At the r2SCAN level, RbCa(CO3)F in P-62m (remark: signs depend on the cell's orientation) shows a piezoelectric strain coefficient (d11) of -1.1 pC/N.
At the r2SCAN level, La3BeAlS7 in P63 (at 300 K) shows a lattice thermal conductivity within one 100 nm grain (a) of 1.2 W/(m K), a lattice thermal conductivity within one 100 nm grain (b) of 1.2 W/(m K) and a lattice thermal conductivity within one 100 nm grain (c) of 2.3 W/(m K).
According to r2SCAN, Cu2ZnSiSeS3 in Cm has a band gap's slope at 300 K (by vibrations at a fixed lattice) of -0.25 meV/K, a band gap's zero point shift (by vibrations at a fixed lattice) of -75 meV and a band gap's shift at 300 K (by vibrations at a fixed lattice) of -120 meV.
At the r2SCAN + spin-orbit coupling level, electrons in BaCaAg2P2 in P-3m1 (remark: The undoped crystal's own electrons and holes change the coefficient by 10 μV/K or more up to 10¹⁸ per cm³ at 300 K, up to 10¹⁹ at 600 K and up to 10²⁰ at 900 K, and the second set's often at heavier doping and lower temperature too. Those values, of which some even have their sign reversed, hang on the gap, and on giving electrons and holes the same relaxation time. r2SCAN usually makes a gap too narrow. HSE06 gives these bands a gap of 0.56 eV) shows a Seebeck coefficient at 900 K (doping 1e+18 per cm³) of 88 μV/K, a Seebeck coefficient at 900 K (doping 1e+19 per cm³) of 32 μV/K, a Seebeck coefficient at 900 K (doping 1e+20 per cm³) of -249 μV/K and a Seebeck coefficient at 900 K (doping 1e+21 per cm³) of -135 μV/K.
At the r2SCAN+rVV10 level, SiTe2 in P21/c shows a volume of 34 Å³ per atom.
At the r2SCAN and r2SCAN+rVV10 level, Bi2S3 in R-3c shows an electronic permittivity of 11.9, an ionic permittivity of 66.9, a refractive index of 3.45, a birefringence of 0.042, a reflectance below the gap of 0.303 and an electronic polarisability of 25.6 Å³ per formula unit. Experimentally, Bi2S3 (orthorhombic, Pnma) has an electronic permittivity of 10.9.
According to r2SCAN, KP4N7 in Pnma (at 300 K) has a lattice thermal conductivity (a) of 9.4 W/(m K), a lattice thermal conductivity (b) of 8.9 W/(m K) and a lattice thermal conductivity (c) of 12 W/(m K).
According to r2SCAN, RbGa3 in I-4m2 has a mean electronic permittivity of 25.69.
At the r2SCAN + spin-orbit coupling level, electrons in La2Zr2O5S2 in I4/mmm shows a highest power factor over relaxation time (300 K) of 4.8 ×10¹⁰ W/(m K² s), a highest power factor over relaxation time (600 K) of 13 ×10¹⁰ W/(m K² s) and a highest power factor over relaxation time (900 K) of 23 ×10¹⁰ W/(m K² s).
At the r2SCAN + spin-orbit coupling level, electrons in orthorhombic RuTe2 (remark: The undoped crystal's own electrons and holes change the coefficient by 10 μV/K or more up to 10¹⁹ per cm³ at 600 K and up to 10¹⁹ at 900 K, and the second set's often at heavier doping and lower temperature too. Those values, of which some even have their sign reversed, hang on the gap, and on giving electrons and holes the same relaxation time. r2SCAN usually makes a gap too narrow. HSE06 gives these bands a gap of 0.97 eV) shows a Seebeck coefficient at 300 K (doping 1e+18 per cm³) of -508 μV/K, a Seebeck coefficient at 300 K (doping 1e+19 per cm³) of -317 μV/K, a Seebeck coefficient at 300 K (doping 1e+20 per cm³) of -163 μV/K and a Seebeck coefficient at 300 K (doping 1e+21 per cm³) of -67 μV/K.
According to r2SCAN + spin-orbit coupling, electrons in MgCdSe2 in Cm has a Seebeck coefficient at 300 K (doping 1e+18 per cm³) of -270 μV/K, a Seebeck coefficient at 300 K (doping 1e+19 per cm³) of -104 μV/K and a Seebeck coefficient at 300 K (doping 1e+20 per cm³) of -27 μV/K.
According to r2SCAN+rVV10, stannite Cu2CdSiTe4 (at 600 K) has a cubic forces at classical thermal displacements percent of harmonic of 30, a four phonon percent of heat carrying phonons scattering of 29 and a tunnelling percent of conductivity of 5.
At the r2SCAN + spin-orbit coupling level, LiB6C in Amm2 shows a undoped carriers of each sign (900 K) of 4.5e+15 per cm³.
According to r2SCAN and r2SCAN+rVV10, La3InS6 in Cmc21 has a largest Pockels coefficient of 2.35 pm/V, a largest n3r of 35.0 pm/V and a largest n3r over the permittivity along the field of 2.64 pm/V.
At the r2SCAN level, ScAg3 in Pmmn shows a phonon energy below which half of the resistivity at 77 K lies of 11 meV.
According to r2SCAN, CuAlSiSe4 in I-4 (remark: signs depend on the cell's orientation) has a piezoelectric strain coefficient (d14) of -0.9 pC/N, a piezoelectric strain coefficient (d15) of 1.1 pC/N, a piezoelectric strain coefficient (d31) of 1.4 pC/N and a piezoelectric strain coefficient (d36) of -3.4 pC/N.